Simulation summary

According to r²SCAN, an O atom (bonded to 1 In and 2 Ga; 3.42 Å from the defect) at interstitial H (charge -1; as a hydroxyl; nearest metals Zn at 2.6 Å, Zn at 2.7 Å, Zn at 2.8 Å, In at 2.9 Å and In at 3.3 Å) in a-InGaZnO4 (cooling rate 270 K/ps) (remark: such values missed their lab check; a learned potential made the glass; metals trap two of the electrons, and in HSE06 such forms are almost never as stable as charge +1; includes a lasting rearrangement of the glass) has a ¹⁷O quadrupole coupling constant (C_Q) of 5.61 MHz and a quadrupolar asymmetry of 0.33.
According to r²SCAN, O vacancy in the vicinity of the a-SiO2/a-La2O3 interface (0.3 Å into the amorphous SiO2 from interface 1, total charge +1, reaction: H in the O vacancy → the vacancy + H on a nearby anion) (remark: one path at one site in one model; only H's modes are counted; not checked against measurements) has a ΔZPE of the forward barrier for H of -0.088 eV, a zero-point energy contribution to the forward reaction barrier for deuterium of -0.062 eV, a zero-point energy correction to the reverse barrier for hydrogen of -0.130 eV, a ΔE_ZPE,rev (D) of -0.092 eV, a zero-point energy correction to the reaction energy, with hydrogen of 0.042 eV and a ZPE correction to ΔE_rxn with D in place of H of 0.030 eV.
At the r²SCAN-D4//ωB97X-D3(BJ) level, the gas-phase dissociative ionization e⁻ + AlMe2(iPr) → AlMe2⁺ + iPr + 2 e⁻ (remark: not checked against measurements) shows a 0 K thermochemical limit for the reaction of 8.99 eV.
At the PBEsol ΔSCF on r²SCAN+rVV10 geometries level, a C atom (bonded to 3 H and C; C-C 1.52 Å; one of 3 alike) of intact adsorbed W(NtBu)2(NMe2)2 on Al2O3(0001) (α phase, clean surface) (coverage 0.73 per nm²) (remark: not checked against measurements) shows a core-level C 1s binding-energy shift (relative to C bonded to 3 H and C in gaseous W(NtBu)2(NMe2)2) of 0.27 eV.
According to GGA-PBEsol, migration of the F_N–V_N pair in TiN (path: the lowest for long-range travel) (remark: a rival form or path lies close; not checked against measurements) has a migration volume (positive if pressure raises the barrier) of 5.2 Å3, a strain derivative of the migration barrier for biaxial strain in the (001) plane (tensile positive), minimum over orientations of -193 meV/%, a strain derivative of the migration barrier for biaxial strain in the (001) plane (tensile positive), maximum over orientations of -104 meV/%, a (∂E_m/∂ε)_min over orientations, uniaxial stress along [100], tension positive of -109 meV/% and a maximum strain derivative of the migration barrier over orientations, uniaxial stress along [100] (tensile strain positive) of -35 meV/%.
At the DD-PBE0 + transition-state theory with r²SCAN prefactors level, missing oxygen atom in amorphous In-Ga-Zn oxide with In, Ga and Zn in the atomic ratio 1:1:4 (156-atom sample no. 5) (remark: a learned potential made the glass; not checked against measurements; the highest saddle's energy is only estimated; corrected for the glass's own relaxation) shows a log D (base 10, D in cm²/s) for the +2 charge state at 100 °C of -20.3, a log D (base 10, D in cm²/s) for the +2 charge state at 200 °C of -16.4, a log D (base 10, D in cm²/s) for the +2 charge state at 300 °C of -13.8 and a log D (base 10, D in cm²/s) for the +2 charge state at 400 °C of -11.9.
According to transition-state theory on PBE0-D3(BJ), the gas-phase reaction Si(NMe2)3(OtBu) → Si(NMe2)3(OH) + Me2C=CH2 (remark: not checked against measurements) has a log10 of the high-pressure-limit rate constant in s⁻¹ at 200 °C of -11.6, a log10 of the high-pressure-limit rate constant in s⁻¹ at 300 °C of -7.1 and a log10 of the high-pressure-limit rate constant in s⁻¹ at 400 °C of -3.9.
At the HSE level, Ru on As's site in α-As2Te3 (C2/m) (on the 4i site with 6 Te neighbours at a mean 2.87 Å) shows a nearest-neighbour Ru–Te distance, charge state 0 of 2.62 Å, an off-centre displacement of the Ru atom at charge 0 of 0.16 Å, a nearest-neighbour Ru–Te distance, charge state -1 of 2.61 Å and an off-centre displacement of the Ru atom at charge -1 of 0.15 Å.
According to RPBE//r²SCAN+rVV10, the etch step (*Si)2(*SiH)Si(OCH3) + H2O(g) → (*Si)2Si(OCH3)(OH) + *SiH2 (H2O breaking the Si-Si dimer bond) on Si(100)-(2×1), with one H on each dimer atom (1.18 nm² cell) (remark: not checked against measurements) has an E_ads = E(surface + reactant) − E(surface) − E(reactant) of 0.00 eV and a relative energy of the product (separated reactants = 0) of -0.34 eV.
According to ωB97M-V//ωB97X-D3(BJ), gaseous SBr⁺ (triplet, cation of: sulfur monobromide) (remark: the singlet is spin-contaminated, so the true gap is probably about twice this) has a ΔE_elec(singlet − triplet) of 0.33 eV.
According to r²SCAN-D4//ωB97X-D3(BJ), the gas-phase dissociative ionization e⁻ + ZrCp(NMe2)2 → Zr(NMe2)2 + Cp⁺ + 2 e⁻ (remark: not checked against measurements; a ground state's spin is unsure) has a 0 K thermochemical limit for the reaction of 12.45 eV.
At the harmonic transition-state theory on optB88-vdW//rev-vdW-DF2 level, H–I bond scission in HI* to give H* and I* on Si-terminated tetragonal MoSi2(112) in the presence of 14.5 preadsorbed O per nm² (1.24 nm² cell) (remark: the same calculation in rev-vdW-DF2 missed its lab check on clean surfaces' barriers; the surface itself rearranges; the layer has a lower arrangement that the search missed; may include a further rebuilding of the surface) shows a log₁₀ of the forward rate constant k_f (s⁻¹) at 200 °C of 11.3, a log₁₀ of the forward rate constant k_f (s⁻¹) at 300 °C of 11.5 and a log₁₀ of the forward rate constant k_f (s⁻¹) at 400 °C of 11.7.
At the r²SCAN+rVV10 level, lone tungsten adatom on suspended monolayer 1H-WS2 with one oxygen dopant replacing an S atom of the upper face (where it lands from above, in a periodic sheet of 81 atoms) shows a HOMO energy referenced to vacuum at the atom-bearing face of -4.61 eV and an absolute LUMO level on the vacuum scale, atom side of -4.21 eV.
At the rev-vdW-DF2 level, Al(N(CH3)2)(Me-amd)* → Al(N(CH3)2)* + Me-amd* on the Al/Rh-terminated RhAl(110) surface (Me-amd: N,N'-dimethylacetamidinate) (remark: this method missed its lab check) shows an intrinsic activation energy of the surface step, from the adsorbed reactant of 1.12 eV.
At the ωB97M-V/SMD//B3LYP-D4 level, the first transition state in the aqueous cleavage of the W-O bond of WO2(OH)-OWO2OH (a cluster model of WO3) by HF2⁻ with NH4⁺ (3 further explicit waters, etchant at 1 mol/L, its parts already together, a path on which the metal first binds the new group; at this point: W-F forms) shows a W-O Wiberg bond order (bond to the leaving group) of 0.73, an IAO partial charge of the central W of 2.12 e, an IAO atomic charge on the departing O atom of -0.83 e and a Wiberg index of the developing W···F bond of 0.03.
According to rev-vdW-DF2, the reaction TiI4(g) + 4 SiHCl3(g) + 2 H2(g) → TiSi2(s) + 2 SiCl4(g) + 4 HCl(g) + 4 HI(g) (remark: this method missed its lab check, putting depositions too far uphill) has a ΔE_rxn (electronic) of 5.77 eV, a ΔG_rxn (200 °C, each gas at 1 bar) of 3.88 eV, a ΔG_rxn (300 °C, each gas at 1 bar) of 3.53 eV and a ΔG_rxn (400 °C, each gas at 1 bar) of 3.17 eV.
At the CCSD(T)//ωB97X-D3(BJ) level, the gas-phase ligand-exchange reaction TiF4 + Si2H6 → TiHF3 + SiH3SiH2F (remark: not checked against measurements) shows a heat of reaction ΔH at 298 K of 77.1 kJ mol⁻¹.
According to r²SCAN+rVV10, Pbcn-phase HfO2 (clamped to the polar phase's (001) plane at +2% biaxial strain, in its own lowest orientation) has a volume/cation of 37.72 Å3 and a σ_in-plane, mean (+ tensile, − compressive) of 11.8 GPa.
According to r²SCAN+rVV10, the reaction Ru(tmm)(CO)3 → C7H5O3Ru* + H* (by C-H scission; Ru(tmm)(CO)3 = tricarbonyl(trimethylenemethane)ruthenium) at a full inhibitor layer of aniline (bound by aniline → C6H6N* + ½ H2; 2.0 per nm²), less one molecule per cell, on bare W(110) (1.48 nm² cell) (remark: not checked against measurements) has a TS energy relative to separated reactants of -5.77 eV, a ΔE‡ (from the adsorbed state) of 0.38 eV, a transition-state destabilization by the inhibitor (positive if raised), inhibited minus uninhibited surface at their respective best sites of 0.01 eV and an E(adsorbed products) − E(separated reactants) of -6.82 eV.
At the CCSD(T)//ωB97X-D3(BJ) level, the gas-phase dissociative electron attachment e⁻ + EtNH2 → CH3CHNH2⁻ + H (parent molecule: ethylamine) (remark: not checked against measurements) shows a 0 K thermochemical limit for the reaction of 4.31 eV.
According to rev-vdW-DF2, Al(CH3)2Cp adsorbed on Al-terminated θ-CuAl2(001) (remark: this method missed its lab check) has a formation energy (against Al(CH3)2Cp(g)) of -1.01 eV and an E_f [reference phases: Al(s), CH4(g), H2(g)] of 6.04 eV.
At the transition-state theory on rev-vdW-DF2//r²SCAN+rVV10 level, the reaction HfCl4 → HfCl3* + Cl* at a full inhibitor layer of iodoethane (bound by EtI → C2H5* + I*; 2.7 per nm²), less one molecule per cell, on Cu(111) (clean surface) (1.48 nm² cell, gas at 10 Pa) (remark: not checked against measurements; the product can fall back, so it assumes a further step that takes 1 s; with estimated vibrations) shows a log10(net TOF / s⁻¹) at 150 °C, without competing reactions of -3.8, a log10(net TOF / s⁻¹) at 250 °C, without competing reactions of -5.4 and a log10(net TOF / s⁻¹) at 350 °C, without competing reactions of -6.5.
At the RPBE//rev-vdW-DF2 level, the decomposition SiH3CH2CHCH2* → SiH2CH2CHCH2* + H* over MnP-structured RhSi (011), Si termination, axes b < a < c (remark: not checked against measurements) shows a reaction energy with each species adsorbed separately of -0.76 eV.
According to PBEsol (partly with r²SCAN force constants) + T-matrix and Boltzmann transport, indium replacing carbon (In_C) in 4H-SiC (4H polytype, hexagonal (h) C site, charge +2, 3 unpaired electrons, no free-carrier scattering, 1e20 defects/cm³) (remark: the same calculation in r2SCAN missed its lab check on dopants that give free carriers; leaves out scattering by the defect's spin or reorientation; from a small supercell, whose images affect the defect strongly) has an average mass-only phonon-defect scattering rate at 2 THz of 1.5 ns⁻¹, an average mass-only phonon-defect scattering rate at 3 THz of 12 ns⁻¹, an average mass-only phonon-defect scattering rate at 4 THz of 95 ns⁻¹, an average mass-only phonon-defect scattering rate at 6 THz of 230 ns⁻¹, an average mass-only phonon-defect scattering rate at 8 THz of 71 ns⁻¹ and an average mass-only phonon-defect scattering rate at 12 THz of 82 ns⁻¹.